DFT results

Compound, Space group, System, Method, Remark, Result
NiZn2O4, Imma, "neutral O vacancy (next to 2 Ni and 2 Zn), 28-atom cell, from the pure elements", r2SCAN meta-GGA, -, formation energy 1.62 eV
(110)-oriented HgSnBi2 surface, "Fm-3m, cubic", 10.8 Å film, r2SCAN+SOC, doubtful, DOS within ~0.2 eV of E_F 0.420 states/eV per atom
Ta2W2S7Te, "P3m1, trigonal", "substitutional Nb impurity at the W site (Nb_{W}) (next to 3 S and 3 Te), 1 in 8", SOGGA11, doubtful: it includes the strain energy of another functional's geometry, substitution energy -0.93 eV
Sc4In2Al2ON7, "R3m, rhombohedral", far pair, r2SCAN meta-GGA, "doubtful: the cell, or its vacuum, may be too small for this result", pair binding energy (negative = bound) 0.523 eV
Mg2Zr2PdAuIn2, "P-4m2, tetragonal", -, r2SCAN meta-GGA, -, 589 nm reflectivity 42.96 %; real part of the complex refractive index at 589 nm 2.817; 589 nm extinction coefficient 2.277; real part of the complex refractive index at 193 nm 1.399; 193 nm extinction coefficient 2.534
Sc2RuZn4, "P4/nmm, tetragonal", -, TM, -, DOS within ~0.4 eV of E_F 0.285 states/eV per atom
Ga7P3Sb4, "Cm, monoclinic", "substitutional B impurity at the Ga site (B_{Ga}) (site 1 of 7), 1 in 21", r2SCAN meta-GGA, -, lattice parameter a 7.109 angstrom; b-axis length 4.105 angstrom; length of lattice vector c 23.61 angstrom; average distance from the impurity site to the 4 nearest atoms 2.311 angstrom; ΔV/V (per-atom volumes) -2.267 %
Ga4N2PAs, "Amm2, orthorhombic", -, r2SCAN meta-GGA, -, lattice parameter a 3.563 angstrom; b-axis length 7.137 angstrom; length of lattice vector c 10.03 angstrom
CaMg2LaAg4, "R-3m, rhombohedral", "neutral antisite Ag on the Ca sublattice (Ag_{Ca}), 32-atom cell, from the pure elements", DFT-LDA, doubtful: it includes the strain energy of another functional's geometry, formation energy 1.21 eV
Ge3Si3N8, "P-6, hexagonal", "substitutional Hf impurity at the Ge site (Hf_{Ge}), 1 in 6", r2SCAN meta-GGA, -, absorption edge at α = 10 μm⁻¹ 5.028 eV; 589 nm reflectivity 13.68 %; real part of the complex refractive index at 589 nm 2.174; 589 nm extinction coefficient 0.000; real part of the complex refractive index at 193 nm 2.591; 193 nm extinction coefficient 0.781
Ba2CuP2O8, C2/m, "(001) surface, 6.6 Å film", DFT (PBEsol), not the ground state, magnetic moment per atom 0.08 μB/atom
Ti2MoNi, P4/mmm, "(110) surface, 8.7 Å film", r2SCAN meta-GGA, -, average nearest-neighbor distance 2.542 angstrom; film thickness t from the outermost nuclear positions 6.622 angstrom; shortest nearest-neighbor distance 2.456 angstrom
WPtAl, "I-4m2, tetragonal", "substitutional Ge impurity at the Al site (Ge_{Al}) (next to 6 Pt and 6 W), 1 in 8", r2SCAN+D3(BJ)-ATM, -, DOS within ~0.4 eV of E_F 0.437 states/eV per atom
(100)-oriented HfZr5C4 surface, "C2/m, monoclinic", 6.9 Å film, r2SCAN meta-GGA, -, electron work function 3.14 eV
Pb2Cd2S3Te, Pm, -, r2SCAN meta-GGA, -, lattice parameter a 7.361 angstrom; b-axis length 4.297 angstrom; length of lattice vector c 7.680 angstrom
FrNiBr3, P63/mmc, "neutral Fr vacancy, 30-atom cell", EV93, -, theoretical widest DOS gap near the Fermi level E_F 1.098 eV; theoretical energy gap between occupied and unoccupied states 0.000 eV
Zr2Sb, I4/mmm, -, r2SCAN meta-GGA, -, theoretical E_gap 0.00 eV
AlB2-type ZrB2, P6/mmm, "Br substituting for B, 1 in 16", DFT (PBEsol), -, substitution energy 8.46 eV
GaGeSb, P-3m1, "neutral Sb-on-Ge antisite, 24-atom cell, from the pure elements", DFT (PBEsol), -, formation energy 0.56 eV
SrWO4, "Cmc2_1, orthorhombic", -, HSE06 hybrid DFT, -, theoretical E_gap 3.62 eV
Cs3RbCd2Pb2, "Pm, monoclinic", "substitutional Tl impurity at the Pb site (Tl_{Pb}) (site 2 of 2), 1 in 8", r2SCAN+rVV10, -, total magnetic moment per cell 1 μ_B; maximum site-projected spin moment 0.129 μ_B
Ga4NP2As, "P3m1, trigonal", -, DFT (PBEsol), -, mean atomic volume 18.4 A^3/atom
Hf2FeIr2CuGa2, "P-4m2, tetragonal", "substitutional Zr impurity at the Hf site (Zr_{Hf}), 25% Zr", HSEsol, -, DOS within ~0.4 eV of E_F 0.347 states/eV per atom; spin polarization near the Fermi level 35.47 %; total magnetic moment per cell 4.733 μ_B; maximum site-projected spin moment 2.760 μ_B
Ta5MoN6, P31m, -, BEEF-vdW, -, DOS within ~0.4 eV of E_F 0.322 states/eV per atom